Within r²SCAN, ZrAgIn2 (P4/mmm) is found to have a heat of formation of -0.32 eV per atom. TmTe₅ (Cmcm) was studied in r²SCAN+rVV10, where its heat of formation equals -0.60 eV per atom. PdIr7N16 (P1) was studied in r²SCAN, where its heat of formation equals 0.36 eV per atom. SmSbO4 (P21/c) was studied in r²SCAN, where its heat of formation equals -2.59 eV per atom. Within r²SCAN+rVV10, Ag8Cu8Zn8RhSn7Se32 (C2) is found to have a heat of formation of -0.40 eV per atom. Within r²SCAN, K₂Ba₂Te₂O₉ (P6₃/mmc) is found to have a heat of formation of -1.98 eV per atom. Within r²SCAN, Cu₃HfTe₄ (P4̄3m) is found to have a heat of formation of -0.40 eV per atom. AgHg₂GaS₄ (I4̄) (non-spin-polarized) was studied in r²SCAN+rVV10, where its heat of formation equals -0.40 eV per atom.